According to PET-OMat-S+D3(BJ) (machine-learned potential), CuTl3P2Te2 in P-4m2 has a bulk modulus B of 48 GPa.